Calculated properties

At the MS-PBEl level, V2Co3Ni (Cmmm) (at 10 GPa) shows a near-Fermi-level density of states (DOS, window half-width ≈ 0.2 eV) of 1.096 states/eV per atom. According to GGA-PBEsol, AgHgPS4 (Pc) has an effective mass of electrons of 0.24 mₑ. According to SCAN+rVV10, Si5C (P3m1) (at 4 GPa) has a near-Fermi-level density of states (DOS, window half-width ≈ 0.2 eV) of 0.088 states/eV per atom. According to GGA-PBEsol, TaNi4Cu (F-43m) has a direction-averaged Drude plasma frequency of 3.007 eV, a mean ρ_0 × λ over crystal directions of 14.19 10⁻¹⁶ Ω m², a ν_VRH of 0.299, a v_L (polycrystal) of 5.789 km s⁻¹, an aggregate shear-wave velocity V_S of 3.102 km s⁻¹ and a Debye characteristic temperature from elastic data of 455.2 K. According to GGA-PBEsol, trigonal Ti₂Nb₄CN₅ (P3m1) has a net magnetization of 0.05 μB per atom. At the HSE level, cubic AgPtAs (F-43m) shows a ΔH_f of 0.01 eV per atom. At the AM05 level, orthorhombic SrAgAsO₄ (Cmcm) shows a calculated energy band gap of 1.42 eV. According to GGA-PBEsol, trigonal K₂Rb₂SeSO₆ (P3m1) has an atomic volume of 19.7 Å³/atom. At the HSE level, orthorhombic CrNi₅ (Cmmm) (remark: doubtful) shows a softest optical mode frequency at q = 0 (negative if unstable) of -287.1 cm-1. At the DFT-LDA level, monoclinic Ag₂Al₂SeS₃ (C2) shows a reciprocal of the direction-averaged inverse hole effective mass of 0.522 mₑ and a mixing energy relative to AgAlSe₂ and AgAlS₂ in the I-42d structure of 3.417 meV per atom. According to SCAN+rVV10, LiCa4Al3N6 (Im-3m) has an atomic volume of 15.8 Å³/atom. At the r²SCAN+rVV10 level, KSrMgIn (F-43m) (remark: doubtful: it includes the strain energy of another functional's geometry) shows a ΔH_f of -0.03 eV per atom. According to r²SCAN, tetragonal NbRuCo₂ (P4/mmm) (same cell size and shape as VRuCo₂) has a net magnetization of 0.00 μB per atom. At the GGA-PBEsol level, trigonal Ga₃AlPAs₃ (P3m1) shows a softest optical mode frequency at q = 0 (negative if unstable) of 48.67 cm-1. At the PET-MAD-S 1.6 (machine-learned potential) level, tetragonal MgCdS₂ (P-4m2) shows an atomic volume of 24.0 Å³/atom. According to GGA-PBEsol, tetragonal Ti₂Ni₂InSb (I-42d) has a B_0 of 137 GPa.